formula  space group  system  functional  calculated band gap [eV]  expt.
orthorhombic SiTe (silicon monotelluride)  Cmc2$_{1}$  started as Cmc21  M06  1.6  SiTe (amorphous): optical gap 1.24 eV (mobility edge to mobility edge transition, pump-probe reflectivity)
hexagonal IrCo$_{11}$  P$\bar{6}$2m  -  BEEF-vdW  0.0  -
orthorhombic La$_{3}$NbO$_{7}$  Cmcm  +1.2% shear strain between [001] and [100]  HSE06  4.5  unstrained La3NbO7 (phase not stated): band gap 3.9 eV (powder)
hexagonal SrLi$_{6}$Zn$_{4}$  P$\bar{6}$m2  on the lattice of SrMg6Zn4  HSE06  0.0  -